Q: What does rev-vdW-DF2 give for BiNS2F6 in Cmmm (+2.25% shear strain between [100] and [010])?
A: The electron effective mass is 1.76 m_0.

Q: What does DFT-HSE06 give for CsH2PO4 in #43?
A: The calculated lowest direct band-gap energy E_dir is 6.952 eV.

Task: estimate the PET-OMAD-S+D3(BJ) (machine-learned potential) result for C13H16Ru in #2 (remark: without LO-TO splitting).
Answer: maximum zone-center phonon frequency (no LO-TO splitting) 3239 cm-1

Q: What does HSE06+D3 give for AgC6F5 in #63 (+3.38% [001]/[100] shear strain)?
A: The calculated lowest direct band-gap energy E_dir is 4.687 eV, the directionally averaged hole effective mass (harmonic mean) is 1.025 m_0, the total energy per atom referenced to zero strain is 0.206 meV/atom and the shear component of the stress tensor is 0.115 GPa.

Q: What does r2SCAN+rVV10 give for C5FeS5 in #15 (remark: without LO-TO splitting)?
A: The maximum zone-center phonon frequency (no LO-TO splitting) is 1428 cm-1.

Q: What does HSE06+D3 give for Zn2In2S5 (zinc indium sulfide) in #160 (biaxially strained by -2.25% in the (11-20) plane)?
A: The calculated lowest direct band-gap energy E_dir is 1.224 eV, the total energy per atom referenced to zero strain is 6.687 meV/atom and the avg. in-plane stress (+ = tension) is -2.270 GPa.
When unstrained Zn2In2S5 (IIIa, R3m) is measured, the band gap is 2.65 eV (77 K, direct, E perpendicular to c, reflection).

Q: What does DFT-r2SCAN give for Sr3Ga2Cu2O5Se2 in I4/mmm?
A: The calculated lowest direct band-gap energy E_dir is 0.271 eV.

Task: estimate the DFT-PBEsol result for intermetallic PtPdZnGa in #99.
Answer: min. optical phonon freq. at Γ (imag. as negative) 68.77 cm-1